Task: estimate the r2SCAN+rVV10 result for the LaBa₃O₄ (31-1) surface (C2/m).
Answer: work function Φ 2.6 eV

Q: What does AMSET without the carriers' screening of phonons (r2SCAN's bands fitted to HSE06's, with spin-orbit coupling) give for BaSe₂S (P-42₁m)?
A: The relative contribution of polar optical phonons to electron scattering in the pure crystal at 600 K is 98 %, the ratio of the maximum n-type power factor along the best axis to the worst-axis power factor at the same carrier concentration (AMSET, 600 K) is 1.6, the peak n-type thermoelectric power factor S²σ at 600 K along the most favorable axis, from AMSET is 4.8 μW/(cm K²), the electrical conductivity at an electron concentration of 10¹⁹ cm⁻³ and 600 K (AMSET) is 15 S/cm and the electron mobility at n = 10¹⁹ cm⁻³ and 600 K (AMSET) is 9 cm2/V·s.

Q: What does Meep, on r2SCAN give for Ti₈BiO₇ (Cmmm)?
A: The extinction ratio of the wire grid at 248 nm is 16.5 dB and the WGP transmission T (λ = 248 nm) is 40 %.

Task: estimate the TASK result for alpha-Zn₂BaAs₂ (Pnma).
Answer: theoretical energy difference ΔE_g between the smallest direct and fundamental band gaps in TASK 0.00 eV

Q: What does r2SCAN+U give for VLuO₃ perovskite?
A: The ρ_calc is 8.31 g/cm³ and the ΔE vs. competing phases is -21 meV atom⁻¹.

Task: estimate the r2SCAN result for Sn₇Rh₂Pr₃ (Cmmm) (remark: 4f levels left out).
Answer: theoretical bandgap 0.0 eV

Q: What does r2SCAN give for CuAg₂AsS₄ (I-4)?
A: The static relative permittivity is 12.

Q: What does HSE06 give for SnCd₂GeP₄ (I-4)?
A: The theoretical lowest direct bandgap is 1.47 eV.

Q: What does r2SCAN give for V₆C₂N (P-31m)?
A: The ρ_calc is 5.98 g/cm³, the ΔE vs. competing phases is -2 meV atom⁻¹, the cohesive energy is 6.09 eV per atom and the total density of states (TDOS) at E_F is 0.46 per eV per atom.

Q: What does r2SCAN give for the (11-20) surface of Bi3ScS6 (R-3)?
A: The E_surf is 0.3 J/m2.

Task: estimate the Ziman's formula (on r2SCAN's electron-phonon coupling, with PBEsol's spin-orbit correction) result for GaTa₂C MAX phase.
Answer: phonon-limited TCR at 300 K (r2SCAN, including any SOC correction) 0.390 % per K

Q: What does r2SCAN give for AlMnNi₂ (Fm-3m)?
A: The E_p,mid/E_p,max of the three principal plasma energies is 1, the flat-surface absorptance averaged over the solar spectrum is 40 %, the visible light transmittance of a film 200 nm thick is 0.00 %, the Q_LSP (−ε′/ε″) at 555 nm is 0.00, the spectral reflectance at 555 nm is 46 % and the reflectivity difference ΔR between polarisations at λ = 555 nm is 0 points.

Q: What does r2SCAN+rVV10 give for CdSbAs (C2)?
A: The rigidity modulus is 19 GPa and the Young's modulus of elasticity is 49 GPa.

Task: estimate the the Boltzmann equation for a metal (on r2SCAN's electron-phonon coupling, with PBEsol's spin-orbit correction) result for SnTi₃N₂ (P6₃/mmc).
Answer: electron mean free path λ at 300 K (r2SCAN, with any SOC correction) 2.4 nm, phonon-limited electrical resistivity at 300 K (r2SCAN, including any spin-orbit correction) 65.03 micro-ohm cm, r2SCAN resistivity of a square wire of width 8 nm at 300 K, including any spin-orbit correction 77.1 micro-ohm cm, Drude relaxation time at 300 K 5.6 fs, resistivity anisotropy ρ_max/ρ_min (r2SCAN, with any spin-orbit correction) 1.13 and r2SCAN electron-phonon resistivity at 300 K in the lowest-resistivity direction, including any SOC correction 62.52 micro-ohm cm

Task: estimate the HSE06 result for AlScN₂ (Pmc2₁).
Answer: lattice contribution to the a-axis thermal conductivity at 300 K (HSE06 + BTE) 61.49 W/(m·K), HSE06 phonon thermal conductivity in the b direction at 300 K from Boltzmann transport theory 40.23 W/(m·K), lattice part of the thermal conductivity parallel to c at 300 K (Boltzmann transport theory, HSE06 hybrid DFT) 58.43 W/(m·K), phonon mean free path at 50% cumulative lattice thermal conductivity at 300 K (BTE, HSE06) 79.5 nm, mean phonon thermal conductivity κ_ph at 300 K for isotopically pure material (Boltzmann transport, HSE06) 53.44 W/(m·K) and relative contribution of four-phonon processes to the scattering of heat-carrying modes at 300 K, from the Boltzmann transport equation with HSE06 3.1 %

Q: What does AMSET (on r2SCAN's bands) give for BaC4O4 (I4/mcm)?
A: The electron mobility in the photodiode is 0.7 cm2/V·s and the photodiode hole mobility μ_h is 1.1 cm2/V·s.